{"formula": "Mo3S6Se2W", "sg": "P3m1", "case": "P incorporated on the Se sublattice (P_{Se}) (next to 3 Mo), 16.7% P doping", "xc": "PBE+D3(BJ)", "remark": "doubtful", "net spin moment of the cell [μB]": 0.314, "largest spin moment on one atom [μB]": 0.051}
{"formula": "MnS", "sg": "R-3m", "case": "neutral vacant S site (Va_{S}), 28-atom simulation cell", "xc": "DFT (PBEsol)", "net spin moment of the cell [μB]": 0.000, "largest spin moment on one atom [μB]": 3.937}